crystal & case & method & remark & result \\
\hline
polar orthorhombic (Pca21) ZrO2 with Sc on 18.8% of the cation sites and compensating vacancies on 4.69% of the O sites & stress-free, one quasi-random Zr26Sc6O61 cell, uniform polarization reversal through the tetragonal structure & DFT-PBEsol & not checked against measurements; a more distorted form of the stress-free polar phase is lower & polarization reversal barrier 16.9 meV per formula unit; energy difference between the reversed and initial states at fixed dopant positions 11.9 meV per formula unit; c-axis spontaneous polarization, half the polarization change on switching 39.5 μC cm⁻² \\
gaseous GaHBr2 & name: dibromohydridogallium & CCSD(T)//ωB97X-D3(BJ) & not checked against measurements & first adiabatic ionization energy 10.25 eV; vertical electron affinity 0.27 eV; adiabatic electron affinity (EA_a) 1.38 eV; VDE of the anion 2.53 eV \\
gaseous HfCp(NH2)2 & name: diamido(cyclopentadienyl)hafnium & ωB97X-D3(BJ) & - & Hirshfeld charge on Hf 0.50 e; charge on the Cp moiety from Hirshfeld population analysis -0.09 e; Hirshfeld charge per amido ligand -0.20 e; Hirshfeld spin density on Hf 0.82; integrated spin density on the cyclopentadienyl moiety (Hirshfeld partitioning) 0.14; Hirshfeld spin population per amido ligand 0.01 \\
single Fe atom on S-deficient freestanding monolayer 1H-MoS$_2$, two neighbouring S atoms removed from the top surface & landing site when arriving from above & r2SCAN+rVV10 & - & Q$_B$(Fe) 0.45 e; Hirshfeld spin moment of Fe 2.97 μ_B; total spin moment of the cell 2 μ_B; shortest Fe–Mo distance d$_{min}$ 2.42 angstrom; shortest Fe–S distance d$_{min}$ 2.50 angstrom \\
AlMeCl2 adsorbed on bare Rh(111) & coverage 1.01 per nm², intact & r2SCAN+rVV10 & this method missed its lab check; counts from the monomer, though the vapour can be largely dimers & adsorption energy E$_{ads}$ (negative = exothermic) -2.42 eV \\
4H-SiC & C-on-Si antisite defect adjacent to a vacant Si site, 4H polytype, charge -1, spin 3/2, on the hexagonal site of Si and the quasi-cubic site of Si, about Cs symmetry, nucleus: C with 1 C at 1.69 Å and 3 Si at 1.93 to 1.94 Å, 2.73 Å from the atom with the most spin & DD-PBE0 on HSE06 geometries & - & A$_{iso}$(¹³C) 12.4 MHz; axial component b of the carbon-13 hyperfine tensor (A∥ = a + 2b) -0.83 MHz; atomic spin population (Voronoi partitioning) 0.068 electrons \\
amorphous In-Ga-Zn oxide (In:Ga:Zn = 2:1:1) & O atom (bonded to 1 In, 1 Ga and 1 Zn; 2.74 Å from the defect) at an O vacancy holding one H (charge +1; as H on metal; the missing O was bonded to 1 In and 2 Ga; nearest metals In at 1.9 Å, Ga at 2.4 Å, Ga at 2.7 Å, Zn at 3.2 Å and Zn at 3.3 Å) & DFT-r2SCAN & such values missed their lab check; a learned potential made the glass & nuclear quadrupole coupling constant C_Q of ¹⁷O 5.51 MHz; quadrupolar asymmetry 0.36 \\
gaseous Pb(OH) & name: hydroxolead & binary-encounter-Bethe (BEB) theory on Hartree-Fock orbitals with an ωB97M-V threshold & not checked against measurements; too low, as an outer core shell is left out & total electron ionization cross section at 8 eV 0.258 Å²; total electron ionization cross section at 10 eV 0.801 Å²; total electron ionization cross section at 12 eV 1.29 Å²; total electron ionization cross section at 15 eV 2.17 Å²; total electron ionization cross section at 20 eV 3.49 Å²; total electron ionization cross section at 30 eV 5.07 Å² \\